Computed values

formula & symmetry & functional & result \\
\hline
NaCrF4 & C2 & r²SCAN+U & theoretical E$_g$ (direct) 3.51 eV \\
SbAs$_3$Se$_6$ & Pm & HSE06 & theoretical E$_g$ (direct) 0.58 eV \\
MnVO3(SO4) & P21 & r²SCAN+rVV10 & theoretical E$_g$ (direct) 1.06 eV \\
Ba$_2$CO$_6$Te & Pm & r²SCAN & theoretical E$_g$ (direct) 4.22 eV \\
Ni2PtO4 & Imma & r²SCAN+U & theoretical E$_g$ (direct) 1.24 eV \\
Cd$_2$K$_2$O$_3$ & P2$_1$/c & HSE06 & theoretical E$_g$ (direct) 1.93 eV \\
Tc$_2$BiNaO$_6$ & R3 & HSE06 & theoretical E$_g$ (direct) 2.49 eV; ρ 7.28 g/cm^3 \\
LaLuY2O6 & R3 & HSE06 & theoretical E$_g$ (direct) 5.99 eV; ρ 6.56 g/cm^3 \\
LiN$_3$ & R$\bar{3}$m & HSE06 & theoretical E$_g$ (direct) 5.55 eV \\
AgF$_3$ & R$\bar{3}$c & HSE06 & theoretical E$_g$ (direct) 2.39 eV \\
Li$_{2}$FeAuAs$_{2}$ & P$\bar{4}$m2, tetragonal & HSE06 & theoretical E$_g$ (direct) 1.14 eV \\
FeF$_2$ & P$\bar{3}$m1 & HSE06 & theoretical E$_g$ (direct) 3.74 eV \\
ZrPaBaCsO$_6$ & F$\bar{4}$3m & HSE06 & theoretical E$_g$ (direct) 5.20 eV \\
NiRbBr$_3$ & P6$_3$/mmc & r²SCAN+rVV10 & theoretical E$_g$ (direct) 2.07 eV \\
Ir$_3$TlS$_5$ & C2/m & HSE06 & theoretical E$_g$ (direct) 1.28 eV \\
LiAuS & Cmcm & HSE06+D3 & theoretical E$_g$ (direct) 2.64 eV; ρ 7.16 g/cm^3; energy relative to competing phases 76 meV/atom \\